First-principles data

Q: What does r2SCAN meta-GGA give for monoclinic Li2SeO4·H2O [P21]?
A: The specific heat capacity at constant volume cV (T = 298 K) is 0.905 J g⁻¹ K⁻¹.

Task: estimate the r2SCAN meta-GGA result for trigonal Mg1 O6 Te1 Zr1 [P-31c].
Answer: specific heat capacity at constant volume cV (T = 298 K) 0.487 J g⁻¹ K⁻¹